Calculations on LaCuV2O7Cl [P4/mmm] with PBEsol+DMFT yield a largest lasting moment of a d shell in the paramagnet of 0.826 μB and a largest instantaneous moment of a d shell of 0.934 μB.
Calculations on niobium iron antimonide [P63mc] with PBEsol+DMFT yield a largest lasting moment of a d shell in the paramagnet of 0.090 μB and a largest instantaneous moment of a d shell of 1.733 μB.
Calculations on NbMoO5 [P4/nmm] with PBEsol+DMFT yield a largest lasting moment of a d shell in the paramagnet of 0.359 μB, a largest instantaneous moment of a d shell of 1.591 μB and a mass enhancement of the quasiparticles of 1.308.
With PBEsol+DMFT, we obtain for Zr2PdMn3Al2 [P3m1] a largest lasting moment of a d shell in the paramagnet of 2.786 μB and a largest instantaneous moment of a d shell of 3.134 μB.